First-principles data

crystal & space group & experiment & functional & result \\
\hline
Mg$_2$BaLi$_2$Si$_2$ & R$\bar{3}$m & - & DFT (PBEsol) & λ × mean-squared phonon energy 90 meV²; electron-phonon-coupling-weighted log-average phonon energy 18.1 meV \\
MnLiSe$_2$ & P$\bar{3}$m1 & - & r2SCAN, from the Fermi surface & mean plasma energy ħω_p 2.73 eV \\
V$_2$BS & P6$_3$/mmc & - & DFT (r2SCAN) & total magnetic moment per atom 0.0 μB/atom \\
Sr(ClO$_2$)$_2$ (strontium chlorite) & Ccce & Sr(ClO2)2 (phase not stated): density 3.23 g/cm³ (298 K) & r2SCAN+rVV10 & volumetric mass density 3.43 g/cm³; decomposition energy (negative if stable) 278 meV atom⁻¹; crystal binding energy relative to isolated atoms 3.30 eV per atom \\
AgLiTe & Pnma & - & DFT (r2SCAN) & atomic volume 23 A^3/atom \\
BaH$_2$TeO$_2$F$_4$ & Pmn2$_1$ & - & DFT (r2SCAN) & K$_0$ 38 GPa \\
BaZnO2 & P3121 & - & DFT (PBE) & calculated electronic band gap 2.4 eV \\
BeCa$_2$As$_2$ & Ibam & - & DFT (r2SCAN) & volumetric mass density 3.64 g/cm³; decomposition energy (negative if stable) -54 meV atom⁻¹; crystal binding energy relative to isolated atoms 3.87 eV per atom \\
Mo$_2$ScNaO$_8$ & P$\bar{3}$m1 & - & DFT (r2SCAN) & atomic volume 15 A^3/atom \\
Bi$_2$Au$_3$Na$_2$Rb & R$\bar{3}$m & - & r2SCAN+rVV10 & volumetric mass density 8.62 g/cm³; decomposition energy (negative if stable) 12 meV atom⁻¹; crystal binding energy relative to isolated atoms 2.81 eV per atom \\
demicheleite-(Cl) (bismuth sulfide chloride) & Pnma & - & DD-RSH-CAM with spin-orbit coupling & calculated excess of the smallest direct bandgap over the fundamental bandgap at the DD-RSH-CAM level 0.10 eV \\
PtMn$_3$ & I4/mmm & - & DFT (r2SCAN) & volumetric mass density 10.23 g/cm³; crystal binding energy relative to isolated atoms 4.32 eV per atom; D(E$_F$) 0.385 per eV per atom \\